r2SCAN on r2SCAN+rVV10 geometries run on bare α-quartz SiO2(0001), closed by siloxane bridges, surface O atom (bonded to 2 Si, and to Al of the adsorbate; 0.1 Å above the adsorbate-free surface's top heavy atom) beside intact adsorbed AlMe2Cl, coverage = 0.70/nm2 finished: Bader atomic charge q(O) in the electronic ground state = -1.66 e, Q_Bader of O (final state, incl. core-hole charge) = -0.95 e